{"compound": "3R-ZrCl2", "space_group": "R3m", "system": "holes", "method": "HSE06 + SOC", "S (600 K, doping 1e+18 cm⁻³) [uV/K]": 648, "S (600 K, doping 1e+19 cm⁻³) [uV/K]": 450, "S (600 K, doping 1e+20 cm⁻³) [uV/K]": 254, "S (600 K, doping 1e+21 cm⁻³) [uV/K]": 78}